Computed values

compound; symmetry; case; method; remark; result
fluorite CaF2; -; Si dopant on a F site (SiF); r2SCAN; -; "d_NN(Si–F) at q = +1 1.85 Å; off-center distance of the Si dopant, charge state +1 1.86 Å; d_NN(Si–F) at q = 0 2.15 Å; off-center distance of the Si dopant, charge state 0 1.49 Å; d_NN(Si–Ca) at q = -1 2.56 Å; off-center distance of the Si dopant, charge state -1 0.75 Å"
hexagonal GaN; P63mc; Se on N's site at the perfect basal screw dislocation, Burgers vector 1/3⟨11-20⟩, line along ⟨11-20⟩, core structure: shuffle set, in the middle of a six-membered ring, one defect per 12.7 Å of line; HSE06 on r²SCAN geometries; not checked against measurements; "equilibrium charge state q at the dislocation core for E_F = E_VBM + E_g/2 1 e; thermodynamically stable defect charge state in bulk, midgap Fermi level 1 e"
bare amorphous InGaZnO4; -; "etch step *Zn + *OH + HBr(g) → *Zn-Br + H2O(g) (HBr turning OH into H2O, with its Br going to Zn; once the site has reacted with 1 HBr), 1.16 nm² cell"; HSE06-D3(BJ)//r²SCAN+rVV10; "not checked against measurements; one patch of a glass that a learned potential made"; ΔE_r from isolated reactants to desorbed products 0.28 eV
antipolar orthorhombic Pbca ZrO2 with cation fractions of 3.12% scandium and 3.12% tantalum; -; zero external stress, random alloy modelled by one Zr30ScTaO64 SQS; r²SCAN+rVV10; -; "effective coordination number of Sc 6.9; d_mean(Sc), bond length 2.170 Å; effective coordination number of Zr 6.8; d_mean(Zr), bond length 2.148 Å; effective coordination number of Ta 6.8; d_mean(Ta), bond length 2.051 Å"
otherwise H-covered Si(001)-2×1; -; "band of the bend of SiH bonded to three Si (4 modes per cell) at the reacting site after the step Cl* + H* → HCl(g) (with one atom from each of two neighbouring top atoms that aren't dimerised (SiH-Cl and SiH-H); each site atom also has an outer H), 2.4 nm² cell"; r²SCAN+rVV10; the product may have lower forms; "minimum harmonic wavenumber among the band's modes 599 cm⁻¹; highest harmonic normal-mode frequency within the band 633 cm⁻¹"
α-Ge; -; substitutional vanadium dopant; HSE06; -; "d_NN(V–Ge) at q = 0 2.49 Å; off-center distance of the V dopant, charge state 0 0.23 Å; d_NN(V–Ge) at q = -1 2.45 Å; off-center distance of the V dopant, charge state -1 0.12 Å"
free-standing 2H-WTe2 monolayer with P at the Te site; -; -; r²SCAN+rVV10 + spin-orbit coupling; such values missed their lab check; "(0/+1) CTL above the VBM -0.46 eV; (0/+1) CTL below the CBM 1.32 eV; (+1/0) charge transition level relative to the vacuum level -5.05 eV; (-1/0) CTL above the VBM 0.16 eV; (-1/0) CTL below the CBM 0.70 eV; (0/-1) charge transition level relative to the vacuum level -4.43 eV"
SiICH3 adsorbed on the Si-terminated TaSi2(10-12) surface; -; -; rev-vdW-DF2; some starts fell apart, so it may be short-lived; "minimum Si-Si bond length between adsorbate and surface 2.41 Å; nearest surface Ta distance from adsorbate Si 2.53 Å; nearest surface Si distance from adsorbate I 3.13 Å; nearest surface Ta distance from adsorbate I 3.26 Å; C–H bond length in the adsorbate 1.10 Å; C–Si bond length in the adsorbate 1.88 Å"